Calculated properties

1. SnCd2Cu2Ag2GeSe8 (space group C2): GGA-PBEsol mean distance from Ge to its 4 nearest neighbours 2.427 Å, mean distance from Sn to its 4 nearest neighbours 2.572 Å
2. Hf2SiGeO8 (space group I-4m2): GGA-PBEsol (remark: doubtful) mean distance from Ge to its 4 nearest neighbours 1.739 Å
3. Si5GeC2Sn2 (space group Cm): r²SCAN mean distance from Ge to its 4 nearest neighbours 2.433 Å, mean distance from C to its 4 nearest neighbours 2.115 Å
4. Ag4SiGeS6 (space group Cm): HSE mean distance from Ge to its 4 nearest neighbours 2.241 Å, mean distance from Si to its 4 nearest neighbours 2.145 Å
5. ZnSnGeO5 (space group C2/c): r²SCAN mean distance from Ge to its 4 nearest neighbours 1.763 Å
6. Zr2SiGeO8 (space group I-4m2): HSE (remark: doubtful: two programs disagree under PBEsol) mean distance from Ge to its 4 nearest neighbours 1.729 Å
7. Zn4SiGe3As8 (space group C2): r²SCAN mean distance from Ge to its 4 nearest neighbours 2.470 Å, mean distance from Si to its 4 nearest neighbours 2.419 Å
8. SnGe3Se8 (space group C2): HSE mean distance from Ge to its 4 nearest neighbours 2.368 Å
9. Zn2Ge2AsSb3 (space group C2): r²SCAN mean distance from Ge to its 4 nearest neighbours 2.609 Å
10. GeS2 (space group P21/c): r2SCAN+D3(BJ) mean distance from Ge to its 4 nearest neighbours 2.226 Å
11. Si3Ge2C (space group Cmc21): r²SCAN mean distance from Ge to its 4 nearest neighbours 2.388 Å